Calculated properties

| compound | space group | theory | result |
|---|---|---|---|
| hexagonal Nb4InC3 | P6_3/mmc, no. 194 | r2SCAN | bulk modulus 218 GPa |
| tetragonal CoAl3 | P4_2/mnm, no. 136 | r2SCAN | field gradient Vzz (Co) 2.70 ×10²¹ V/m²; field gradient's asymmetry (Co) 0.22; quadrupole coupling size (Co) 27.5 MHz; highest NQR line (Co) 5.86 MHz |
| orthorhombic Er3Fe2Ge3 | Cmcm, no. 63 | r2SCAN | electrons per atom (filled shells, Ge 4p) 3.2; band centre from the Fermi level (filled shells, Ge 4p) -2.95 eV |
| tetragonal CaCu2P2 | I4/mmm, no. 139 | r2SCAN | mean interband ε2 from 800 to 2500 nm 7.2 |